Calculated properties

| compound | symmetry | case | functional | remark | result |
|---|---|---|---|---|---|
| stannite copper magnesium tin selenide (102) | - | - | r²SCAN | on (102), next to Se and Sn | E<sub>a</sub>(H<sub>2</sub>(g) dissociative adsorption, r2SCAN) 0.69 eV; energy barrier for H<sub>2</sub> dissociation from the molecularly adsorbed state (r²SCAN) 0.78 eV; E<sub>TS</sub>(H<sub>2</sub> dissociation, r²SCAN) 0.69 eV; E<sub>FS</sub>(H<sub>2</sub> dissociation, adjacent fragments, r²SCAN) 0.16 eV |
| Ca<sub>2</sub>MgZn<sub>2</sub> (001) | Immm | - | r²SCAN | on (001), next to Ca, Mg and Zn | E<sub>a</sub>(H<sub>2</sub>(g) dissociative adsorption, r2SCAN) 0.408 eV; E<sub>FS</sub>(H<sub>2</sub> dissociation, adjacent fragments, r²SCAN) -0.31 eV; E<sub>TS</sub>(H<sub>2</sub> dissociation, r²SCAN) 0.41 eV |
| KSbO3-type La<sub>3</sub>Ir<sub>3</sub>O<sub>11</sub> (110) | - | - | the study of a molecule's splitting in DFT (r²SCAN, on a path from the gas that only a learned potential relaxed) | on the O side of (110) | E<sub>a</sub>(H<sub>2</sub>(g) dissociative adsorption, r2SCAN) 0 eV |
| HfMoNi<sub>6</sub> (001) | Pmm2 | - | r²SCAN | on the second side of (001), with the saddle 0.58 eV below the gas | E<sub>a</sub>(H<sub>2</sub>(g) dissociative adsorption, r2SCAN) 0 eV |
| ordered Hg<sub>0.5</sub>Zn<sub>0.5</sub>Se (11-20) | R3m | - | r²SCAN | on (11−20), nearest to Hg and Se | E<sub>a</sub>(H<sub>2</sub>(g) dissociative adsorption, r2SCAN) 1.022 eV; E<sub>FS</sub>(H<sub>2</sub> dissociation, adjacent fragments, r²SCAN) 0.44 eV; E<sub>TS</sub>(H<sub>2</sub> dissociation, r²SCAN) 1.02 eV |
| MnCoGa (110) | I4mm | - | r²SCAN | on (110), nearest to Co | E<sub>a</sub>(H<sub>2</sub>(g) dissociative adsorption, r2SCAN) 0.04 eV; E<sub>TS</sub>(H<sub>2</sub> dissociation, r²SCAN) 0.04 eV |
| Hf<sub>6</sub>In<sub>2</sub>N (111) | Fm-3m | - | r²SCAN | on (111), with the saddle 0.53 eV below the gas | E<sub>a</sub>(H<sub>2</sub>(g) dissociative adsorption, r2SCAN) 0 eV |
| Zr8O2N3 | C2/m | (100) surface | the study of a molecule's splitting in DFT (r²SCAN, on a path from the gas that only a learned potential relaxed) | on (100) | E<sub>a</sub>(H<sub>2</sub>(g) dissociative adsorption, r2SCAN) 0 eV |